Within rev-vdW-DF2, RhO(cod) adsorbed on Rh(211) (cod: 1,5-cyclooctadiene) (remark: this method missed its lab check) is found to have a ΔEf [Rh(s), CH4(g), H2O(g), H2(g) reference] of 6.17 eV. CH3C(C)CCH3 on Ru(0001) was studied in RPBE//rev-vdW-DF2 (remark: the same calculation in rev-vdW-DF2 missed its lab check), where its formation energy w.r.t. CH4(g) + H2(g) equals 5.27 eV.